Calculated properties

* tetragonal CuAl2 (I4/mcm), Si randomly substituted for Al, 9% of Al sites, equivalent to 6.2 per 100 total lattice sites: DFT-PBEsol minimum Si–Si nearest-neighbor distance 2.50 Å, shortest Si–Cu distance 2.45 Å, shortest Si–Al distance 2.55 Å, minimum Cu–Cu nearest-neighbor distance 2.38 Å, shortest Cu–Al distance 2.49 Å, minimum Al–Al nearest-neighbor distance 2.66 Å